{"formula": "non-crystalline In–Ga–Zn oxide with [In]:[Ga]:[Zn] = 2:1:3", "case": "O atom (bonded to 2 In and 1 Ga at 1.89 to 2.30 Å), melt-quench model no. 3, without defects", "xc": "HSE06 on r2SCAN geometries", "remark": "such values missed their lab check; a learned potential made the glass", "¹⁷O C_Q [MHz]": 5.26}